Simulation summary

With r2SCAN, we obtain for monoclinic BaGaN (C2/m, monoclinic) a mean Bader basin volume (Ba) of 27.7 Å³, a mean Bader basin volume (Ga) of 27.5 Å³ and a mean Bader basin volume (N) of 15.5 Å³.
With r2SCAN, we obtain for Ti2Rh5GaB2 (P4/mbm) a mean Bader basin volume (Ti) of 9.8 Å³, a mean Bader basin volume (Rh) of 16.1 Å³, a mean Bader basin volume (Ga) of 11.4 Å³ and a mean Bader basin volume (B) of 7.1 Å³.